First-principles data

amorphous InGaZnO4, O atom (bonded to 3 In and 1 Zn; 2.52 Å from the defect) at interstitial H (charge -1; as H on metal; nearest metals In at 1.8 Å, In at 2.0 Å, Ga at 2.7 Å, Zn at 2.7 Å and Zn at 3.0 Å); r2SCAN meta-GGA (remark: not checked against measurements; a learned potential made the glass; usually not the lowest form at this charge; includes a lasting rearrangement of the glass; without the cell's charged background, about 0.2 eV higher per unit of positive charge; with the core hole its sign may differ); initial-state oxygen 1s core-electron binding energy minus its mean value in the film without defects -0.04 eV; defect-induced initial-state shift in the O 1s binding energy of the same atom -0.01 eV
amorphous SiO2 with 4.1×10¹⁴ OH/cm², inhibitor layer of 1,3-diisopropylimidazol-2-ylidene (bound by IiPr + H* → C9H17N2*), 1.45 nm² cell; rev-vdW-DF2//r2SCAN+rVV10 (remark: r2SCAN+rVV10 missed its lab check on layers' densities and losses; one more molecule would fit; one patch of a glass that a learned potential made; the slab has a lower form); saturation coverage θ_sat (filled until no sites remain or further molecules gain over 0.6 eV less than the first) 0.7 molecules per nm²
bare Ru(0001), Cr atom (in C4CrO4; bonded to 4 C, and to 3 Ru of the surface) of reacted Cr(CO)6 (split into C4CrO4 (on Ru) and 2 × CO (on Ru)), coverage 0.99 per nm²; r2SCAN ΔSCF on r2SCAN+rVV10 geometries (remark: not checked against measurements; other products may be lower; less sure for a transition metal in a compound); XPS chemical shift of Cr 2p3/2 vs. Cr bonded to 6 C in Cr(CO)6(g) (adsorbate-free surface work function added) -2.95 eV; initial-state component of the Cr 2p3/2 XPS chemical shift with respect to Cr coordinated by 6 C in gaseous Cr(CO)6, after addition of the adsorbate-free substrate's work function -0.13 eV; Cr 2p3/2 binding-energy shift due to final-state effects, relative to chromium bonded to 6 carbon atoms in gaseous Cr(CO)6, after adding the work function of the surface without adsorbates -2.82 eV